Formula & System & Functional & Remark & Result \\
\hline
bare Mo(110) slab & reaction MoO2Cl2 → MoO2Cl2* (between the inhibitors) at a full inhibitor layer of hexafluoroacetylacetone (enol) (bound by Hhfac → C5HO2F6* + ½ H2; 2.6 per nm²), 1.54 nm² cell & rev-vdW-DF2//r2SCAN+rVV10 & not checked against measurements; the inhibitors move aside, over an unknown barrier & reaction energy to the adsorbed products, relative to the separated reactants -1.81 eV \\
reaction SiBr* + H* → HBr* + Si* on Si/Ti-terminated C54-TiSi2(131) (axes a < b < c) & - & rev-vdW-DF2 & not checked against measurements & ΔrE for separately adsorbed species 0.72 eV \\
clean (110) face of GaSb & reaction Be (adatom) + Ga (top layer) → Be (top layer) + Ga (adatom) (an adatom's exchange into the top layer), 1.58 nm² cell & RPBE//r2SCAN+rVV10 & not checked against measurements & reaction energy (negative = exothermic) -0.74 eV \\
Si30C10O55H30 supercell representing OSG (SiCOH) with 1 terminal methyl per 3 Si & reaction Si-O + H2O → Si-OH + H-O of one molecule with one Si-O bond, lowest found in a search over such bonds & PBE0-D3(BJ) on r2SCAN+rVV10 geometries & the same calculation in r2SCAN+rVV10 missed its lab check on reaction energies; the glass is a bond-switching model & net reaction energy E_rxn (reference: molecule in vacuum and empty glass matrix, negative values favorable) -0.72 eV \\